DFT results

PbSiC2 (#115), Ge at the Si position (GeSi), 1 in 8 by LAK (remark: doubtful: it includes the strain energy of another functional's geometry) → substitution energy 0.96 eV
InSb3SeTe5 (#6), 2D slab, 1 layer by PBE+D3(BJ) (remark: doubtful) → ionization energy 4.88 eV
alpha-tin monoxide (#129), N at the O position (NO), under +1.2% of biaxial strain in the (001) plane, 6.25% N by PBE+D3(BJ) → density of states within about 0.4 eV of the Fermi level 0.102 states/eV per atom
reidite (zirconium silicate) (#88) by HSE06@PBE → calculated smallest direct gap 6.476 eV
CuCoV (#107), (100)-oriented surface, 4.5 Å film by GGA-PBE → mean distance to the nearest neighbour 2.371 Å, distance between the film's outermost nuclei 3.339 Å, shortest distance between two atoms 2.244 Å
CuCaP (#194), Hg at the Cu position (HgCu), 1 in 8 by r²SCAN → substitution energy 1.64 eV
cubic spinel cadmium chromite, Al at the Cd position (AlCd), 1 in 4 by vdW-DF (remark: doubtful: it includes the strain energy of another functional's geometry) → substitution energy -2.25 eV
NiCs2O2 (#139), (110)-oriented surface, 9.2 Å film by GGA-PBEsol → largest spin moment on one atom 1.188 μB
Al4Ga3In (#6) by PET-OMat-S (machine-learned potential) → highest zone-centre vibration of the computed cell 252.1 cm⁻¹
In8Se5S3 (#6), neutral S-on-Se antisite defect (SSe) (site 1 of 5), 32-atom cell, from the pure elements by optB88-vdW (remark: doubtful: it includes the strain energy of another functional's geometry) → defect formation energy -0.31 eV
NaBiS2 (R-3m), (11-20) surface, 4.0 Å film by GGA-PBEsol → surface energy 0.33 J/m2
SnNiAg2 (#129) by GGA-PBEsol → density of states within about 0.4 eV of the Fermi level 0.471 states/eV per atom